First-principles data

Crystal; Symmetry; Method; Remark; Energy of mixing ΔE_mix (reference states: Ga2AlN3 and Ga2AlAs3, both in space group Pm) [meV/atom]
monoclinic Al2As5Ga4N; Pm, no. 6; revPBE+D3(BJ); doubtful: it includes the strain energy of another functional's geometry; 103.6